Calculated properties

r2SCAN gives ZnO (space group P63mc) (wurtzite structure, under a constant hydrostatic pressure of 8 GPa, in shear on (0001) along [1-100], other stresses relaxed, stress and strain counted from the hydrostatic state) a distance between the Zn-O neighbours that the load stretches most (at 35% shear strain) of 2.029 Å.

r2SCAN+rVV10 predicts that a dangling bond of Si3≡Si• type near the Si(001)/Al2O3 interface (0.5 Å into the Si from interface 2, the lower (001) face of Si against Al2O3, total charge 0, reaction: Si-H + HF → Si-F + H2) (remark: one path at one site in one model; not checked against measurements) has a forward barrier of 1.29 eV, a reverse barrier of 1.81 eV and a reaction energy (final less initial state) of -0.52 eV.